DFT results

[HSE06 hybrid DFT] an O vacancy with added 2 H near the interface of amorphous La2O3 on amorphous SiO2, 1.8 Å into the amorphous La2O3 from interface 1 (remark: one site in one model; shallow levels aren't counted; the passivant doesn't stay bonded at the defect; the defect moves or rebonds away from this site; includes a wider rearrangement of the stack; a stable charge may be missing; its depth differs with its charge): energetically favored charge state with the Fermi level at the top of the valence band of amorphous La2O3 = 4 e, stable defect charge for the Fermi level at the bottom of the conduction band of amorphous La2O3 = 0.00 e